DFT results

B2CoIr2Sc [Cccm, No. 66], (010) in-plane biaxial strain of +2% by PBEsol => DOS within ~0.4 eV of EF 0.474 states/eV per atom, energy difference ΔE with respect to the unstrained lattice 13.58 meV per atom, average in-plane stress (tensile positive) 8.880 GPa
Ca2O4V [Fd-3m, No. 227] by SOGGA => DOS within ~0.4 eV of EF 0.434 states/eV per atom, spin polarisation in the vicinity of the Fermi level 94.54 %, maximum local spin moment 0.899 μB
CoGa2 [P4/mmm] by PBEsol => DOS within ~0.4 eV of EF 0.525 states/eV per atom, arithmetic mean of the Voigt and Reuss shear moduli 72.60 GPa, VRH-averaged elastic modulus E 184.7 GPa, maximum phonon frequency at Γ (simulation cell) 337.2 cm-1, intraband plasma frequency ωp (isotropic average) 5.880 eV, unscreened plasma energy in the basal plane 6.401 eV
A15 AuV3 by HSE06 => DOS within ~0.4 eV of EF 0.809 states/eV per atom